Compound, Symmetry, System, Theory, Remark, Ionization potential [eV], experiment
CdHgS2, P-4m2, "(100) surface, 6.2 Å film", r²SCAN, -, 5.90, -
bismuth orthoniobate (BiNbO4), Cmc21, "(1 1 0) surface plane, 3.8 Å slab", r²SCAN, -, 7.21, -
(0 1 0) Cd1 Hg1 Te4 Zn2 surface, Cm, 11.1 Å slab, GGA-PBEsol, -, 5.15, -
(0 0 1) Ca1 Pb4 S5 surface, Immm, 10.4 Å slab, GGA-PBEsol, -, 4.37, -
Na2TlAs, P21/m, "(010) surface, 6.8 Å film", HISS+SOC, -, 3.88, -
In3AlAs2Sb2, P3m1, "(11-20) surface, 8.8 Å film", LDA, -, 5.03, -
CuSn2As3, Cc, "(010) surface, 12.4 Å film", HSE, -, 4.64, -
Hf2 S2 Se4 Zr1, C2/m, "sheet, number of layers: 2", HSE06+D3, -, 6.30, -
Hf2 Pt1 Se4 Te2, -, "neutral Te antisite on the Se site (TeSe) (site 2 of 4) in a sheet, 27-atom supercell", r²SCAN, -, 4.97, -
(1 0 0) ordered Mg0.5Zn0.5O surface, P4/nmm, 9.0 Å slab, GGA-PBEsol, -, 4.71, -
(1 0 0) ordered In0.6Al0.4Sb surface, Imm2, 9.0 Å slab, r²SCAN, -, 4.93, -
ordered InSe0.75S0.25, Pm, "sheet, number of layers: 1", SCAN+rVV10, doubtful, 6.22, -
(1 0 0) Ag2 Ca3 F8 surface, P2/m, 20.0 Å slab, OFR2, doubtful: the result may owe much to the strain of another method's geometry, 5.55, -
(11-20) ordered In0.25Al0.75Sb surface, R3m, 8.8 Å slab, GGA-PBEsol, -, 4.83, -
ordered WS1.5Se0.5, P21/m, "sheet, number of layers: 1", rSCAN, doubtful, 5.99, -
tetragonal stannous oxide, -, "sheet, number of layers: 3", LDA, -, 4.56, "SnO (P4/nmm): ionisation energy 4.65 eV (film, p-type, measured in air, photoelectron spectroscopy in air)"
(1 1 0) Ca1 Se4 Y2 surface, Imma, 8.7 Å slab, LDA, -, 5.42, -
(0 0 1) Cd3 Cl2 O2 surface, P21/c, 8.9 Å slab, r²SCAN+D4, -, 6.66, -
(1 1 0) Br2 Cs1 surface, I4/mmm, 10.3 Å slab, MS1, -, 5.76, -
(11-20) CuPt-ordered GaP0.5As0.5 surface, -, 5.9 Å slab, LDA, -, 5.38, -
(1 1 0) Ba1 S4 Ti1 surface, C2/c, 12.7 Å slab, MGGAC, -, 5.28, -
(0 1 0) Cd3 Mg1 S1 Se3 surface, Cm, 8.5 Å slab, HSE, -, 6.57, -
Bi2 S1 Sb4 Te8, Cm, "sheet, number of layers: 1", rVV10, -, 5.27, -
Li2CaAg2P2, R-3m, "(10-11) surface, 10.9 Å film", r²SCAN+D4+SOC, -, 3.62, -
CdZn2S3, R3m, "(11-20) surface, 5.8 Å film", HISS, -, 7.09, -
(1 1 0) Br4 H1 K5 surface, I4/mmm, 13.0 Å slab, BEEF-vdW, -, 4.65, -
(1 0 0) Cu2 Ge1 Se1 Te2 surface, Imm2, 6.4 Å slab, HSE, -, 5.14, -
(11-20) ordered In0.4Al0.6P surface, R3m, 6.0 Å slab, r²SCAN, -, 5.69, -
beryllium dihydride (BeH2), I-42d, "(1 1 0) surface plane, 11.1 Å slab", r²SCAN+rVV10, -, 7.88, -
Bi1 Sb1 Se1 Te2, R-3m, "sheet, number of layers: 2", PBEsol+D3, -, 5.12, -
(1 1 0) Au1 I6 Tl1 surface, C2/m, 12.9 Å slab, GGA-PBEsol, -, 5.87, -
(1 0 0) Bi1 K1 O2 surface, C2/c, 9.6 Å slab, mTASK, -, 4.96, -